Calculated properties

1. the gas-phase dissociative ionization e⁻ + Nb(SiH3)Cl4 → Nb(SiH3)Cl3 + Cl⁺ + 2 e⁻: r2SCAN-D4//ωB97X-D3(BJ) (remark: not checked against measurements) thermochemical threshold energy at 0 K 16.52 eV
2. gas-phase ion-pair formation e⁻ + OiPr → Me2CO⁺ + H⁻ + e⁻, parent molecule: isopropoxyl radical: PBE0-D3(BJ)//ωB97X-D3(BJ) (remark: not checked against measurements) thermochemical threshold energy at 0 K 9.36 eV
3. the gas-phase ion-pair formation e⁻ + BBr3(OMe2) → BBr3⁻ + Me2O⁺ + e⁻: PBE0-D3(BJ)//ωB97X-D3(BJ) (remark: not checked against measurements) thermochemical threshold energy at 0 K 9.16 eV
4. the gas-phase dissociative electron attachment e⁻ + TiS → Ti⁻ + S: ωB97M-V//ωB97X-D3(BJ) (remark: not checked against measurements) thermochemical threshold energy at 0 K 4.32 eV